Simulation summary

Within GGA-PBEsol, hexagonal LiIBr2 [P6_3/mmc] (+2% uniaxial strain along [1-100], other dimensions held) is found to have an E_strain of 0.768 meV/atom and a uniaxial stress (tension positive) of 0.394 GPa.

Within LDA, Mo3SSe4Te [Cm] (-2.4% biaxial strain in the (100) plane) is found to have an E_strain of 9.860 meV/atom and an average in-plane normal stress (+ tensile, − compressive) of -3.490 GPa.

Within GGA-PBEsol, rhombohedral CoPdGe4 [R-3m] (-3% biaxial strain in the (0001) plane) (remark: doubtful) is found to have an E_strain of 7.975 meV/atom.

Within SevenNet-0 (machine-learned potential), Mg3NSb [Pm-3m] (+1.6% biaxial strain in the (001) plane) is found to have an E_strain of 3.070 meV/atom and an average in-plane normal stress (+ tensile, − compressive) of 1.803 GPa.